When the reaction Ru(dmbd)(CO)3* → Ru(dmbd)(CO)2* + CO* on Al/Ru-terminated RuAl(110) (dmbd: 2,3-dimethylbutadiene) is calculated with rev-vdW-DF2, the length of the breaking Ru-C bond in the transition state is 2.44 angstrom, the absolute value of the transition-state imaginary frequency, frozen slab is 154 cm-1, the net Bader charge on the adsorbate in the activated complex is -1.95 e and the ZPVE correction to the forward barrier height is -0.02 eV.